Calculated properties

Bis(ethylcyclopentadienyl)ruthenium adsorbed on a full inhibitor layer of phenylphosphonic acid (bound by PhPO3H2 → PC6H6O3* + ½ H2; 4.5 per nm²), less one molecule per cell, on clean TiN (100) facet (1.78 nm² surface unit cell, gas-phase pressure of 10 Pa) was studied in transition-state theory on r2SCAN+rVV10 (remark: not checked against measurements; with estimated vibrations), where its log10 of the equilibrium fractional coverage by the intact molecule, ignoring reactions (250 °C) equals -8.3.
Within transition-state theory on HSE06-D3(BJ)//r2SCAN+rVV10, the reaction O-H* + Ru(tmm)(CO)3 → O-Ru(CO)3(tmm·H)* (Ru(tmm)(CO)3 = tricarbonyl(trimethylenemethane)ruthenium) on aminated (001) surface of monoclinic HfO2 with bridging NH2 and OH densities of 3.8 and 3.8 nm⁻², respectively (1.06 nm² surface unit cell, gas-phase pressure of 10 Pa) (remark: r2SCAN+rVV10 missed its lab check on sticking probabilities; a lower path may exist; a lower, reacted state exists; crowded by its periodic images; the slab has a lower form; with estimated vibrations) is found to have a log10 of the rate constant of the reaction from the adsorbed state in s⁻¹ (250 °C) of -10.8.
The reaction [C6H6N]* + SiH3(NSi2H6) → NSi2H6* + [C6H6N]SiH3 at a full inhibitor layer of aniline (bound by aniline → C6H6N* + ½ H2; 5.4 per nm²) on bare Cu(111) (1.48 nm² cell, gas at 10 Pa) was studied in transition-state theory on r2SCAN+rVV10 (remark: not checked against measurements; a surface atom is drawn up, over an unknown barrier; an inhibitor lifts off the surface, over an unknown barrier; from a constrained structure, not a true saddle; the final products' energy is unknown; with estimated vibrations), where its log10 of the net rate per site in s⁻¹, ignoring competing reactions (150 °C) equals -32.2, its log10 of the net rate per site in s⁻¹, ignoring competing reactions (250 °C) equals -26.4 and its log10 of the net rate per site in s⁻¹, ignoring competing reactions (350 °C) equals -22.5.
Within transition-state theory on rev-vdW-DF2//r2SCAN+rVV10, the reaction Ru(tmm)(CO)3 → Ru(tmm)(CO)2* + CO* (Ru(tmm)(CO)3 = tricarbonyl(trimethylenemethane)ruthenium) at a full inhibitor layer of (tert-butyl)(dimethylamino)dimethylsilane (bound by SiMe2(tBu)(NMe2) → SiC8H20N* + ½ H2; 1.9 per nm²), less one molecule per cell, on clean (0001) surface of ruthenium (1.57 nm² surface unit cell, gas-phase pressure of 10 Pa) (remark: not checked against measurements; an unconfirmed saddle; with estimated vibrations) is found to have a log10 of the net rate per site in s⁻¹, ignoring competing reactions (150 °C) of 4.2, a log10 of the net rate per site in s⁻¹, ignoring competing reactions (250 °C) of 4.2 and a log10 of the net rate per site in s⁻¹, ignoring competing reactions (350 °C) of 4.1.
The reaction O-H* + RuCp2 → O-Ru(C5H5)* + CpH (RuCp2 = bis(cyclopentadienyl)ruthenium) on α-cristobalite SiO2(101) with 4.9 single silanols per nm² (1.63 nm² cell) was studied in ωB97M-V//r2SCAN+rVV10 (remark: r2SCAN+rVV10 missed its lab check on barriers), where its activation barrier (from the adsorbed state) equals 2.10 eV and its transition-state energy (relative to the separated reactants) equals 1.23 eV.
HfCl4 adsorbed on a full inhibitor layer of pinacolborane (bound by HBpin → BC6H12O2* + ½ H2; 2.7 per nm²) on clean (110) surface of tungsten (A = 1.48 nm² per cell) was studied in rev-vdW-DF2//r2SCAN+rVV10 (remark: not checked against measurements; it binds more strongly between the inhibitors), where its molecular adsorption energy (negative if bound) equals -0.39 eV.
The reaction O-[C4H12NSi]* + MoO2Cl2 → O-MoO2Cl* + [C4H12NSi]Cl at a full inhibitor layer of bis(dimethylamino)dimethylsilane (bound by SiMe2(NMe2)2 + H* → SiC4H12N* + C2H7N; 2.0 per nm²), less one molecule per cell, on amorphous MoO3 with an OH density of 4.1 nm⁻², as a model of native Mo oxide (1.46 nm² surface unit cell, gas-phase pressure of 10 Pa) was studied in transition-state theory on r2SCAN+rVV10 (remark: not checked against measurements; one patch of a glass that a learned potential made; with estimated vibrations), where its log10 of the net rate per site in s⁻¹, ignoring competing reactions (250 °C) equals -7.2, its log10 of the net rate per site in s⁻¹, ignoring competing reactions (400 °C) equals -5.7 and its log10 of the net rate per site in s⁻¹, ignoring competing reactions (550 °C) equals -4.7.
The reaction O-H* + Zr(NMe2)4 → O-Zr(NMe2)3* + HNMe2 (Zr(NMe2)4 = tetrakis(dimethylamido)zirconium) at a full inhibitor layer of butanethiol (bound by BuSH + OH* → C4H9S* + H2O; 3.0 per nm²) on hydroxylated m-ZrO2(-111) with 4.5 bridging OH/nm² (1.33 nm² surface unit cell, gas-phase pressure of 10 Pa) was studied in transition-state theory on optB88-vdW//r2SCAN+rVV10 (remark: not checked against measurements; an unconfirmed saddle; other bonds change too; the true top may be higher; with estimated vibrations), where its log10 of the net rate per site in s⁻¹, ignoring competing reactions (150 °C) equals 3.1, its log10 of the net rate per site in s⁻¹, ignoring competing reactions (250 °C) equals 1.2 and its log10 of the net rate per site in s⁻¹, ignoring competing reactions (350 °C) equals -0.2.
The reaction N-H* + HfCp(NMe2)3 → N-Hf(C5H5)(NMe2)2* + HNMe2 (HfCp(NMe2)3 = (cyclopentadienyl)tris(dimethylamido)hafnium) at a full inhibitor layer of octylphosphonic acid (bound by OctPO3H2 + NH2* → PC8H18O3* + NH3; 4.3 per nm²) on amorphous Si3N4, surface groups: 4.3 NH2/nm² + 4.3 NH/nm² (1.16 nm² surface unit cell, gas-phase pressure of 10 Pa) was studied in transition-state theory on rev-vdW-DF2//r2SCAN+rVV10 (remark: not checked against measurements; from a constrained structure, not a true saddle; its edge-sharing tetrahedra may be unusually reactive; one patch of a glass that a learned potential made; other bonds change too; the slab has a lower form; with estimated vibrations), where its log10 of the rate constant of the reaction from the adsorbed state in s⁻¹ (250 °C) equals -131.4.